DFT results

According to r2SCAN+rVV10, the band of the bend of OH bonded to Si (mixed with the Si-O stretch of OH bonded to Si; motion of the slab's own bonds; the lower in wavenumber of 2 such; one mode per cell) at the reacting site before the step O-SiMe3* + WF6 → O-WF5* + SiMe3F (earlier: SiMe3(NMe2) binds at O-H and loses NMe2 as HNMe2) on low-cristobalite SiO$_2$(101) (single-silanol coverage: 4.9 nm⁻²) (in-plane cell area of 1.6 nm²) has a band composition (share of the assigned motion) of 39 %.

According to r2SCAN meta-GGA, Sr on Hf's site in HfZrO4 [P21] (an ordered alloy) has a number of unpaired electrons in the 0 charge state of 0.0, a number of unpaired electrons in the -1 charge state of 1 and a number of unpaired electrons in the -2 charge state of 0.0.

According to r2SCAN meta-GGA, an O atom (bonded to 2 In and 1 Ga; 1.83 Å from the defect) at interstitial H (charge +1; as a hydroxyl; nearest metals In at 2.5 Å, In at 2.6 Å, Ga at 2.6 Å, In at 3.0 Å and In at 3.3 Å) in amorphous In-Ga-O with In:Ga = 2:1 (remark: not checked against measurements; a learned potential made the glass; without the cell's charged background, about 0.2 eV higher per unit of positive charge; with the core hole its sign may differ) has an initial-state oxygen 1s core-electron binding energy minus its mean value in the film without defects of 0.06 eV and an initial-state contribution to the O 1s binding energy shift, referenced to the same atom with no defect present of 0.17 eV.

According to r2SCAN molecular dynamics, the recoil ejection of N from the surface of bare β-Mo2N(001) (kick along the outward normal to the N atom, which has 5 N-Mo bonds to the surface and is outermost, 1.44 nm² cell at 0 K, one trajectory after a recoil of 8.748 eV) has a normal component of the N kinetic energy after 5 fs of 7.72 eV, a normal component of the N kinetic energy after 10.57 fs of 5.53 eV, a normal component of the N kinetic energy after 16.21 fs of 3.39 eV, a normal component of the N kinetic energy after 25.56 fs of 1.53 eV, a normal component of the N kinetic energy after 39.62 fs of 0.68 eV and a normal component of the N kinetic energy after 56.46 fs of 0.44 eV.

At the r2SCAN+rVV10 level, a surface O atom (bonded to H and Hf, and to Ta of the adsorbate; donating an H bond to O; 0.6 Å above the adsorbate-free surface's top heavy atom) beside reacted Ta(NtBu)(NEt2)3 (turned into C16H40N4Ta (with H from the slab, on O)) on hydroxylated monoclinic HfO2(-111), with 2.3 terminal OH and 2.3 bridging OH per nm² (coverage 0.57 per nm²) (remark: other products may be lower) shows a bond length d(O-H) of 0.97 Å, a bond length d(O-Hf) of 2.15 Å, an O–Ta bond length to the adsorbate of 2.21 Å and a H-to-acceptor separation in the H bond donated to oxygen of 1.85 Å.

At the HSE06 on r2SCAN geometries level, an O atom (bonded to 1 In, 1 Ga and 2 Zn at 1.82 to 2.29 Å) in amorphous multicomponent oxide with In, Ga and Zn cations in a mole ratio of 5:1:6 (no defects, quench #5) (remark: such values missed their lab check; a learned potential made the glass) shows a ¹⁷O NMR quadrupolar coupling parameter C_Q of -3.02 MHz.

According to r2SCAN meta-GGA, C on Si's site next to Ti on Si's site in beta-Si3N4 [P63/m] (charge -2, atom: Ti with 4 N at 1.91 to 2.03 Å and 1 C at 2.19 Å, part of the defect) (remark: the ground state's spin is unsure) has a ground-state q$_{Bader}$(Ti) of 1.93 e.

At the HSE06 on r2SCAN geometries level, a Ga atom (bonded to 4 O; to 5 O without the defect; 2.02 Å from the defect) at an O vacancy (charge +2; the missing O was bonded to 2 Ga and 2 Zn; nearest metals Ga at 1.8 Å, Ga at 2.0 Å, Zn at 2.1 Å, Zn at 2.6 Å and Zn at 3.4 Å) in amorphous Ga-Zn oxide (Ga:Zn = 1:1) (remark: such values missed their lab check; a learned potential made the glass) shows a gallium-71 quadrupolar coupling C_Q of -13.9 MHz.